Calculated properties

O13P2V4 (P1) by r²SCAN+U => effective hole mass along a direction 12 degrees from the crystallographic b axis 6.3 m_e, hole mass mh at 31 degrees from [1−11] 9.6 m_e, hole mass mh at 3 degrees from [10−1] 21 m_e
CoLiNa3O6Te (C2) by HSE06 => maximum absolute local magnetic moment on Co (atomic-sphere integration) 2.64 μB
Se8TaTi3 (R-3m) by r²SCAN+rVV10 => real part of the dielectric function at 633 nm -0.23, Im(ε) at 633 nm 6.8
F2N3Sc4 (C2/m) by r²SCAN (remark: metallic, and in good metals electrons carry most of the heat) => bulk/shear modulus ratio 1.68, longitudinal sound velocity 8.00 km/s, sound velocity vT (shear mode) 4.61 km/s, vm 5.12 km/s, Debye characteristic temperature 655 K, κph,min 1.8 W/(m·K)
C24H22K2O12P4 (P-1) by r²SCAN+rVV10 => G 7.9 GPa, Young's modulus 21.1 GPa, negative ratio of transverse to axial strain 0.34, density ρ 1.81 g cm⁻³, modulus of hydrostatic compression 15.3 GPa, universal anisotropy 4.5
Cs2PaNp2S6 (C2/m) by r²SCAN+rVV10 shifted to the HSE06 gap => calculated blueshift of the absorption onset from the bandgap 0.04 eV, photon energy hν at the 10 per micron onset of direct absorption 2.61 eV, direct absorption coefficient at 589 nm 4.1 per μm, ideal solar cell efficiency for a 0.5 μm thick absorber with direct absorption only 22.9 %
NiO2Pt (R-3m) by r²SCAN+U => spectral width of the indefinite-permittivity range 0.00 eV, mean interband ε″ (800–2500 nm) 11
La2Mg3Sn2 (C2/m) by r²SCAN => electronic density of states at the Fermi level N(EF) 0.65 per eV per atom